Computed values

We ran r2SCAN on Nb diffusion via vacancies in NbC (niobium monocarbide) in Fm-3m (host-atom diffusion) (remark: not checked against measurements; activation energies built on it missed their lab check) and found that its 3D migration barrier is 4.95 eV.
When diffusion of the pair of substitutional Si and a vacancy on Ti sites along the Σ5 (210)[001] symmetric tilt grain boundary in rock-salt TiN is calculated with PBEsol (remark: not checked against measurements; not relaxed in its magnetic state), the migration barrier along [001] is 3.42 eV, the migration barrier along the easiest direction, referenced to bulk is -0.55 eV and the migration barrier in the easiest direction minus the bulk's, plus the segregation energy is -1.64 eV.
We ran PBEsol on the Zr adatom on Si/Zr-terminated CrB-type ZrSi(001) (ideal cut) (remark: the same calculation in r2SCAN missed its lab check on pure metals' adatoms; its lowest form is Zr on Si's site plus Si adatom; this ideal face wouldn't be stable in equilibrium) and found that its migration barrier along [100] is 2.41 eV, its diffusion activation energy Q = E_f + Em along [100], stoichiometric crystal at 300 °C is 3.99 eV, its saddle-point energy for migration along [100] relative to the path's lowest metastable state is 1.75 eV, its migration energy Em for motion across [100] is 2.41 eV, its ΔEf + ΔEm for diffusive transport perpendicular to [100], stoichiometric crystal at 300 °C is 3.99 eV and its diffusion barrier across [100] measured from the lowest-energy metastable state on the pathway is 1.75 eV.
When B migration by the interstitial mechanism in fcc Ir in Fm-3m (path: the lowest for long-range travel) is calculated with PBEsol, the migration energy is 2.44 eV.
When diffusion of the Ni self-interstitial along the coincidence interface of Pnma NiSi(010) with two sheets of graphene (4:21 coincidence cell, 12.6° rotation, graphene strained 2.4% and 1%) is calculated with r²SCAN+rVV10 (remark: the same calculation in r2SCAN missed its lab check; an idealized interface; a path might leave an antisite behind), the migration barrier along [100] is 1.03 eV, the migration barrier along [00-1] is 1.03 eV, the migration barrier along the easiest direction, referenced to bulk is -1.04 eV and the migration barrier in the easiest direction minus the bulk's, plus the segregation energy is -2.33 eV.
We ran RPBE on the Ir self-interstitial in IrSi (iridium monosilicide) in Pnma (remark: the same calculation in r2SCAN missed its lab check on diffusion in compounds; the perfect crystal would probably distort at 0 K; the crystal distorts easily, so it may depend on the cell) and found that its Em along b is 1.70 eV.
We ran optB86b-vdW on r²SCAN geometries on Co diffusion via vacancies in ZrB2 (zirconium diboride) in P6/mmm (occupying the Zr lattice site, associated with a missing Zr atom) (remark: not checked against measurements; an upper bound; a lower path may be missing; activation energies built on it missed their lab check) and found that its Em in the (001) plane is 4.30 eV and its maximum saddle-point energy of the dopant-moving jumps, with the lowest dopant–vacancy pair as zero is 1.47 eV.
We ran RPBE on the Al surface vacancy at the fcc Al (110) surface (in a larger supercell of 160 lattice sites, no surface reconstruction) (remark: the same calculation in r2SCAN missed its lab check on pure metals' adatoms; this ideal face wouldn't be stable in equilibrium) and found that its migration barrier along [-110] is 0.53 eV and its migration energy Em for motion across [-110] is 0.53 eV.
When diffusion of the Co self-interstitial along the coincidence interface of CoAl(110) with Si-terminated 3C-SiC(111) (coincidence-site match of 8:11 surface cells, θ = 12.4°, SiC strain 3.1%, -3.3%) is calculated with RPBE (remark: the same calculation in r2SCAN missed its lab check; an idealized interface; the host has moments that may be an artifact; not relaxed in its magnetic state; the interface was relaxed in a higher electronic state), the migration barrier along [001] is 1.97 eV, the migration barrier along [1-10] is 1.86 eV, the migration barrier along the easiest direction, referenced to bulk is 1.43 eV and the migration barrier in the easiest direction minus the bulk's, plus the segregation energy is -2.95 eV.
When Ti_i diffusion in ZrN (zirconium nitride) in Fm-3m is calculated with optB86b-vdW on r²SCAN geometries (remark: not checked against measurements), the 3D migration barrier is 0.65 eV and the transition-state solution energy of Ti, highest saddle, vs. elemental bulk Ti is 8.68 eV.
When an Al monovacancy in Re2Al in I4/mmm is calculated with r2SCAN (remark: this method missed its lab check on diffusion in compounds), the Em in the basal plane is 3.27 eV and the basal-plane diffusion activation energy Q, E_f + Em, stoichiometric composition at 300 °C is 6.12 eV.
When Pt_i diffusion in 4H-silicon carbide (path: the lowest for long-range travel within one plane, charge 0) is calculated with HSE06 (remark: not checked against measurements), the migration energy is 0.94 eV, the pressure derivative of the migration barrier, dE_m/dP is 1.4 Å^3, the ∂Em/∂ε_biax in the (001) plane, tensile strain positive is -6 meV/%, the min. dE_m/dε over orientations (uniaxial stress ∥ [100], tensile ε > 0) is -74 meV/% and the maximum strain derivative of the migration barrier over orientations, uniaxial stress along [100] (tensile strain positive) is 124 meV/%.